Calculated properties

a 3-atom Ir cluster on Cu(111), lowest form found, unreacted with the surface
functional: RPBE
remark: the same calculation in r2SCAN+rVV10 missed its lab check
E$_b$ = [n E$_{adatom}$/slab − E$_{cluster}$/slab − (n − 1) E$_{slab}$]/n: 1.01 eV
binding energy of one atom to the rest of the adsorbed cluster, relative to an isolated adatom (positive if bound): 1.65 eV
excess energy per atom relative to the bulk metal: 1.93 eV
binding energy per atom relative to free atoms (positive = bound): 4.60 eV

Mo2 adsorbed on NH$_2$-terminated α-cristobalite SiO$_2$(101) with 4.9 groups per nm², lowest form found, unreacted with the surface
functional: HSE06+D3(BJ)//r2SCAN+rVV10
remark: the same calculation in r2SCAN+rVV10 missed its lab check; may include a change of the surface itself; the program warned about an electronic state; the surface is metastable, as it has a lower form
E$_b$ = [n E$_{adatom}$/slab − E$_{cluster}$/slab − (n − 1) E$_{slab}$]/n: 1.26 eV
binding energy of one atom to the rest of the adsorbed cluster, relative to an isolated adatom (positive if bound): 2.52 eV

Rh_2 cluster on the clean InP(110) surface, lowest form found, including any reaction with the surface
functional: rev-vdW-DF2
remark: the same calculation in r2SCAN+rVV10 missed its lab check; an atom lies within the surface; it reacts with the surface, and a lower structure may well be missing
E$_b$ = [n E$_{adatom}$/slab − E$_{cluster}$/slab − (n − 1) E$_{slab}$]/n: 1.26 eV
excess energy per atom relative to the bulk metal: 0.18 eV
binding energy per atom relative to free atoms (positive = bound): 5.93 eV

Cu3 adsorbed on single-layer 1T-PtSe$_2$, lowest form found, unreacted with the surface
functional: r2SCAN+rVV10
remark: this method missed its lab check; rests on an intact structure that is metastable against reacting with the surface
E$_b$ = [n E$_{adatom}$/slab − E$_{cluster}$/slab − (n − 1) E$_{slab}$]/n: 0.28 eV
binding energy of one atom to the rest of the adsorbed cluster, relative to an isolated adatom (positive if bound): 0.62 eV
excess energy per atom relative to the bulk metal: 1.73 eV
binding energy per atom relative to free atoms (positive = bound): 2.41 eV